HSE06 ΔSCF on r²SCAN+rVV10 geometries run on hydroxylated monoclinic ZrO2(-111), with 4.5 bridging OH per nm², surface Zr atom (bonded to 6 O; 1.8 Å below the adsorbate-free surface's top heavy atom) beside intact adsorbed Ti(NMe2)4, coverage 0.75 per nm² (remark: its lab check passed, but had no case like this; its calibration, in a metal, may not carry over; a bond of the surface opens; less sure for a transition metal in a compound) finished: Zr 3d5/2 core-level binding energy (CLBE, from the surface's pre-adsorption vacuum level, aligned to one measured peak) = 186.29 eV